First-principles data

compound, symmetry, system, theory, remark, result
zincblende SiGe, F4̄3m, "Tc substituting for Si (Tc_Si), an ordered alloy, charge 0, spin 1/2, about D2d symmetry, nucleus: Si with 4 Ge at 2.40 Å, 7.85 Å from the atom with the most spin, mean of 8 alike", PBEsol on HSE06 geometries, another electronic state than HSE06's; not a gapped ground state in this method; the isotropic part lacks core polarization, Fermi-contact hyperfine coupling a for silicon-29 0.47 MHz; ²⁹Si dipolar hyperfine coupling T (A∥ = a_iso + 2T) 0.12 MHz
amorphous indium gallium zinc oxide with an atomic ratio of In:Ga:Zn = 3:2:1, -, "O atom (bonded to 2 In and 1 Ga; 3.11 Å from the defect) at an O vacancy holding one H (charge -1; as H on metal; the missing O was bonded to 2 In and 1 Ga; nearest metals Ga at 1.7 Å, In at 1.8 Å, In at 2.2 Å, Ga at 3.1 Å and Ga at 3.4 Å)", LAK on r2SCAN geometries, "such values missed their lab check; a learned potential made the glass; it may ionize in a larger cell; metals trap two of the electrons, and in HSE06 such forms are almost never as stable as charge +1", oxygen-17 quadrupolar coupling C_Q 4.15 MHz
bare m-HfO₂(001) surface, -, "Al atom (bonded to 2 C and Cl, and to O of the surface) of intact adsorbed AlMe2Cl, adsorbed at a surface density of 0.95 × 10¹⁴ per cm²", r2SCAN ΔSCF on r2SCAN+rVV10 geometries, "its lab check passed, but had no case like this; the surface is metastable, as it has a lower form; its calibration, in a metal, may not carry over; a bond of the surface opens", "Al 2p3/2 core-level binding energy (CLBE, from the surface's pre-adsorption vacuum level, aligned to one measured peak) 78.61 eV"
corundum-type gallium(III) oxide, -, "Zn substituting for Ga (Zn_Ga), q = +1, S = 2/2, n_def = 1×10²⁰ cm⁻³, without phonon–carrier scattering, orientational average", PBEsol (partly with r2SCAN force constants) + T-matrix and Boltzmann transport, the same calculation in r2SCAN missed its lab check on dopants that give free carriers; the defect's scattering is probably a little low; leaves out scattering by the defect's spin or reorientation; the change in the bonds probably reaches beyond the atoms calculated; sensitive to a small gap between the defect's levels, reduction in lattice thermal conductivity at room temperature 7.7 %; Δ(1/κ) at room temperature 5.5 m K/kW
OH⁻-mediated Ta–O bond scission in the Ta₂O₅ model cluster TaO(OH)₂-OTaO(OH)₂ in water, -, "hydrolysis route, +1 explicit H2O, 1 M etchant", r2SCAN-D4/SMD//B3LYP-D4, "this method missed its lab check; the change with temperature is unreliable; the metal has fewer neighbors than in many solids, so may react far more easily than its film; the metal may hold too few waters; with so few waters the barrier may be far off; ωB97M-V's barriers on metals are below measured ones; forms with a further bridge, which can be much lower, were left out", log10(k_Eyring/s⁻¹) per bond at 80 °C with 1 mol/L etchant 6.4
"IrSi(011) surface step from Ir(CH₂CHCH₂)(CO)₃* + H* to Ir(CO)₃* + CH₃CHCH₂* (terminating layer Si, crystal axes b < a < c)", -, -, optB88-vdW//rev-vdW-DF2, "the same calculation in rev-vdW-DF2 missed its lab check; a lower path, on which other bonds change too, may exist; a much lower path may exist", reaction barrier referenced to the separately adsorbed reactants 1.21 eV
ferroelectric o-phase (Pca21) HfO₂ (001) layer between two grounded Ir (110) contacts, -, "8 cation planes thick, fcc Ir strained to fit the film, abrupt single-domain model, polarization counted from cubic fluorite, polarized from bottom to top, with one O moved from the film's outermost layer into the electrode at the top interface, one per 79 Å², neutral cell", r2SCAN+rVV10, not checked against measurements; an electrode reconstructed; the defect may be spread over several sites, Bader electron transfer ΔN (defect → bottom-electrode atoms) 0.01; number of electrons donated by the defect to the top electrode's own atoms (Bader analysis) 0.10; AIM charge of the moved O -0.86 e; z-depth of the moved O relative to the electrode's first metal plane (positive into the electrode) 1.34 Å
"hydroxylated bixbyite In2O3(111), with 3.4 bridging OH per nm²", -, "band of the symmetric Hf-Cl stretch of Cl bonded to Hf (mixed with the antisymmetric In-O stretch of OH bonded to three In; one mode per cell) at the reacting site after the step O-H* + HfCl4 → O-HfCl3* + HCl, 1.8 nm² cell", rev-vdW-DF2, "such values missed their lab check in r2SCAN+rVV10; noisy force constants; the product may have lower forms; less sure, as it couples to atoms that were held", vibrational frequency in the harmonic approximation 323 cm-1
bare α-Al2O3(0001), -, "C atom (bonded to 3 H and N) of intact adsorbed MeNH2, coverage 0.73 per nm²", r2SCAN ΔSCF on r2SCAN+rVV10 geometries, not checked against measurements, core-level C 1s binding-energy shift (relative to C bonded to 3 H and N in gaseous MeNH2) 0.44 eV; initial-state part of the C 1s shift (relative to C bonded to 3 H and N in gaseous MeNH2) 1.43 eV; final-state (screening) part of the C 1s shift (relative to C bonded to 3 H and N in gaseous MeNH2) -0.99 eV
"OH/4H-SiC(0001) (1 ML, Si on-top sites)", -, "band of the Si-O stretch of OH bonded to Si (the lower in wavenumber of 2 such; 8 modes per cell) at the reacting site before the step O-H* + MoO2Cl2 → O-MoO2Cl* + HCl, A_cell = 1.0 nm²", r2SCAN+rVV10, an idealized termination, position of the band's lowest-lying mode in the harmonic approximation 840 cm-1; highest harmonic frequency in the band 866 cm-1
isolated Al adatom on monolayer MoS₂ under 3% biaxial tensile strain, -, -, DFT-PBEsol, the same calculation in r2SCAN+rVV10 missed its lab check on barriers, minimum activation energy for surface diffusion by hopping 0.304 eV
rutile GeO2, P42/mnm, "W migration by the interstitial mechanism, path: the lowest for long-range travel along one line, charge +3", DFT-HSE06, a rival form or path lies close; the supercell may bias an open shell's anisotropy; not checked against measurements, "ΔP_min, lowest principal value of the transition-state elastic dipole tensor less the orientational average of the ground-state one (P > 0 for expansion) -24.7 eV; ΔP_2 (ΔP_1 ≤ ΔP_2 ≤ ΔP_3), principal values of the saddle-point elastic dipole minus the orientation-averaged ground-state dipole, positive = expansive -13.4 eV; max. principal value of the migration dipole tensor, transition state minus orientational average of the ground state (> 0 for expansion) 15.5 eV"
zinc oxide, -, "Sn substituting for Zn complexed with Cu substituting for Zn (Sn_Zn–Cu_Zn), charge +2, spin 1/2, about C1 symmetry, nucleus: Cu with 4 O at 1.89 to 2.30 Å, part of the defect and with the most spin", r2SCAN on HSE06 geometries, not checked against measurements, copper-63 quadrupolar coupling constant 74.6 MHz
Nb(110) with a terrace F coverage of 7.3 nm⁻², -, "etch step *NbOF + *F → NbOF2(g) (the Nb is an adatom, and takes F from the terrace), A = 1.23 nm² per surface cell", RPBE//r2SCAN+rVV10, not checked against measurements; a higher saddle may lie on the way; a structure isn't fully relaxed; its electronic state is in doubt, forward activation energy 0.25 eV
α-quartz silica, P3₂21, "Hf substituting for Si complexed with Al substituting for Si (Hf_Si–Al_Si), charge 0, spin 1/2, about C1 symmetry, nucleus: Hf with 4 O at 1.90 to 2.01 Å, part of the defect, 2.01 Å from the atom with the most spin", PBEsol on HSE06 geometries, "HSE06, which gave the structure, may spread the hole too far", integrated spin magnetization in the atom's Voronoi volume -0.002 electrons
hexagonal vanadium nitride, P6̄m2, "zirconium impurity atoms dissolved, element-rich limits at μ_i = μ_i(pure element) or where a vacancy formation energy reaches zero, other compounds neglected", RPBE on r2SCAN geometries, the same calculation in r2SCAN missed its lab check; this route is in doubt, "equilibrium activation energy for diffusion by the V vacancy mechanism, relative to its most stable site (V-rich limit) 5.81 eV; activation energy for V-vacancy-mediated diffusion at equilibrium under N-rich conditions, referenced to the most stable site 3.87 eV"
Al(CH3)3 adsorbed on Al/Sc-terminated Al3Sc(111) precovered with 2.5 (MeCp) per nm², -, lateral cell area: 2.03 nm², rev-vdW-DF2, the surface itself rearranges; may include a further rebuilding of the surface, "net charge of the adsorbed species by Bader analysis -0.02 e; work function change upon adsorption, ΔΦ 0.33 eV; harmonic ν_max of the adsorbate 3002 cm-1"
gaseous Pd(allyl)(NH2), -, name: (allyl)(amido)palladium, G0W0@ωB97X-D3(BJ)//ωB97X-D3(BJ), not checked against measurements, "vertical ionization energy from occupied level 13 (counted from the HOMO, degenerate levels as one) 19.3 eV; vertical ionization energy from occupied level 14 (counted from the HOMO, degenerate levels as one) 22.3 eV; vertical ionization energy from occupied level 15 (counted from the HOMO, degenerate levels as one) 24.7 eV; vertical ionization energy from occupied level 16 (counted from the HOMO, degenerate levels as one) 25.9 eV"
amorphous gallium zinc oxide with an atomic Ga:Zn ratio of 1:1, -, "Zn atom (with a share of the trapped electrons; neighbours O at 2.00, 2.09 and 2.17 Å; nearest metal Ga at 2.44 Å; 5.45 Å from the defect) at an O vacancy holding one H (charge -1; as H on metal; the missing O was bonded to 2 Ga and 1 Zn; nearest metals Zn at 1.7 Å, Ga at 1.9 Å, Zn at 2.5 Å, Zn at 3.0 Å and Ga at 3.1 Å)", DFT-r2SCAN, a learned potential made the glass; metals trap two of the electrons; includes a lasting rearrangement of the glass, increase in s-electron count within the atomic sphere relative to the same atom without the defect 0.08
"substrate-free ZrO₂ film with a thickness of 8 cation layers, cut parallel to the (011) plane of the polar Pca21 crystal", -, "polar axis along c, 1 O replaced by NH on each surface per 38 Å² cell", PBEsol on r2SCAN+rVV10 geometries, not checked against measurements, energy of the parent bulk crystal relative to the bulk monoclinic (P21/c) phase 52.3 meV per cation
aqueous cleavage of the Si-O bond of Si(C(CH3)3)(CH3)2-OSiH3 (a cluster model of a silylated oxide or low-k film) by water (helped by H3PO4), -, "3 additional explicit water molecules, 1 M etchant, direct pathway without adduct formation", ωB97M-V/SMD//B3LYP-D4, this method missed its lab check, gas-phase electronic contribution to ΔG‡ at 25 °C 72.3 kJ/mol; contribution of implicit solvation to the free energy of activation at 25 °C -19.9 kJ/mol; zero-point correction to the Gibbs free energy barrier at 25 °C 10.3 kJ/mol; finite-temperature enthalpy correction to the Gibbs free energy barrier (without ZPVE) at 25 °C -0.6 kJ/mol; contribution of the entropy of activation to ΔG‡ at 25 °C (−TΔS‡) 57.1 kJ/mol
amorphous Cu₅₀Zr₅₀ with one Cu atom replaced by Au, -, site average, RPBE on r2SCAN geometries, not checked against measurements; a learned potential made the glass; sites were chosen for an easy hop of the host's atom, energy gained on bringing a Cu vacancy from far away to a neighbouring site 0.19 eV
Sn-doped BaZrO₃ perovskite (4 Sn replacing Zr per 8 f.u.), -, "one stress-free SQS supercell, P2/m symmetry, a_pc ≤ b_pc ≤ c_pc", DFT (LDA), the same calculation in r2SCAN+rVV10 missed its lab check; its symmetry isn't settled, ω_soft (E ∥ a) 119 cm-1; ω_soft (E ∥ b) 119 cm-1; frequency of the soft mode polarized along c 121 cm-1; fraction of the a-axis ionic permittivity due to the soft mode 0.41; fraction of the b-axis ionic permittivity due to the soft mode 0.37; c-axis soft-mode contribution normalized to the c-axis ionic dielectric constant 0.40
cubic ruthenium monosilicide, Pm3̄m, "argon trapped by the ruthenium vacancy, Ar coordinated by 8 Si and 6 Ru", DFT-r2SCAN, "rough, from a coarse k-mesh", Ω_rel 15.1 Å^3
bare Ir(111), -, "C atom (in C5O5W; bonded to O and W; one of 3 alike) of the adsorbed product of the step W(CO)6 → W(CO)5* + CO*, coverage 0.98 per nm²", RPBE ΔSCF on r2SCAN+rVV10 geometries, "its lab check passed, but had no case like this; the product may have lower forms", "C 1s binding energy (referenced to the Fermi level, calibrated to one measured line) 285.50 eV"
amorphous In-Zn oxide (In:Zn = 2:1), -, "Zn atom (bonded to 4 O; 3.49 Å from the defect) at interstitial H (charge +1; as a hydroxyl; nearest metals Zn at 2.4 Å, In at 2.6 Å, In at 2.8 Å, In at 2.8 Å and In at 3.4 Å)", LAK on r2SCAN geometries, such values missed their lab check; a learned potential made the glass; includes a lasting rearrangement of the glass, ⁶⁷Zn quadrupole coupling constant (C_Q) 25.4 MHz
OsAl, Pm-3m, "Fe migration by the vacancy mechanism, on Os's site, paired with a vacancy of Os", PBEsol on r2SCAN geometries, not checked against measurements, solute–vacancy binding enthalpy at 0 K (positive when the pair is bound) 0.07 eV
surface reaction SiH₂Br₂_ads → SiH₂Br_ads + Br_ads on tetragonal MoSi₂(110) terminated by both Mo and Si atoms, -, -, RPBE//rev-vdW-DF2, not checked against measurements, energy of reaction with all species adsorbed separately -0.29 eV
"hydroxylated bixbyite Y2O3(111), with 3.1 bridging OH per nm²", -, "Cl atom (in Cl3Ti; bonded to Ti) of the adsorbed product of the step O-H* + TiCl4 → O-TiCl3* + HCl, coverage 0.52 per nm²", r2SCAN ΔSCF on r2SCAN+rVV10 geometries, not checked against measurements; the product may have lower forms, Cl 2p3/2 XPS chemical shift referenced to the Cl atom bonded to Ti in the free TiCl₄ molecule -4.08 eV; ΔBE_initial(Cl 2p3/2) vs. Cl bonded to Ti in TiCl₄(g) -3.26 eV; final-state term of ΔBE(Cl 2p3/2) vs. gas-phase TiCl₄ (reference Cl bonded to Ti) -0.82 eV
cubic osmium monosilicide, Pm3̄m, "isolated 2.91 nm thick (110) slab, thickness of 14 atomic planes", PBEsol on rescaled r2SCAN geometries, -, Fermi-level DOS per atom 0.281 states/(eV atom)
cubic indium phosphide, F4̄3m, "interstitial lithium at a coherent (111) twin boundary, rotation-type twin, total supercell charge +1", r2SCAN (VASP), -, "Bader charge on Li at the most stable fault site 0.9 e; minimum Li–P separation for the most stable site within the fault 2.549 Å; Q_Bader(Li), far from the fault 0.9 e; shortest Li–P bond length far from the fault 2.551 Å"
Co substituting for Al at the coincidence interface of Al3Sc(111) with two sheets of graphene, -, "substituting on the most compressed Al site, one solute atom per 0.87 nm², matched at 3:16 surface cells, rotated by 30°, graphene strained by 1.8% and 1.8%", r2SCAN+rVV10, "not checked against measurements; an idealized interface, with no sites tried inside the graphene", E_seg vs. substitutional solute in bulk Al₃Sc (E_seg < 0: segregation favored) 0.38 eV